First-principles data

L12 Mn3Ge (Pm-3m), +2.4% uniaxial strain along [001], other dimensions held by DFT (PBEsol) → lowest optical-branch frequency at the BZ center (negative for an imaginary mode) 177.1 cm^-1
Ba4Mg2PdAuSn4 (#44) by DFT (PBEsol) → lowest optical-branch frequency at the BZ center (negative for an imaginary mode) 34.87 cm^-1
ordered In0.5Al0.5P0.5As0.5 (#25), +0.75% uniaxial strain parallel to [001] by GFN1-xTB (tight binding) (remark: without LO-TO splitting) → highest optical phonon frequency at Γ 395 cm^-1
CsLiSeO4 (#216) by WC → calculated lowest direct band-gap energy E_dir 4.075 eV
SrIr3B2 (P6/mmm), on the lattice of BaIr3B2 by LDA (VWN) → density of electronic states g(E) within roughly 0.2 eV on either side of the Fermi level 0.181 states/eV per atom
SrGaAlTe2S2 (#30) by optB88-vdW → energy of mixing ΔE_mix (reference states: SrGaAlTe4 and SrGaAlS4, both in space group P4/nbm) 49.73 meV atom⁻¹
NbRh (#10), external pressure of 9 GPa by r2SCAN meta-GGA (remark: without LO-TO splitting) → highest optical phonon frequency at Γ 228 cm^-1
RhAuCuZn (#47) by DFT (PBEsol) → lattice parameter a 3.511 angstrom, unit-cell parameter b 3.864 angstrom, lattice parameter c 4.046 angstrom, ρ 12.97 g/cm3, avg. NN distance rNN 2.611 angstrom
Sn2C3Si3 (#35) by r2SCAN meta-GGA → lowest optical-branch frequency at the BZ center (negative for an imaginary mode) -146.6 cm^-1
B2 RhIn, -1% (001) biaxial strain by r2SCAN meta-GGA (remark: without LO-TO splitting) → highest optical phonon frequency at Γ 177 cm^-1
TaPd2Zn (P4/mmm) by HISS → lowest optical-branch frequency at the BZ center (negative for an imaginary mode) 114.8 cm^-1
RbKZnSn (#11), (001) in-plane biaxial strain of +3.6%, no out-of-plane cell relaxation by DFT (PBEsol) → calculated bandgap energy 0.35 eV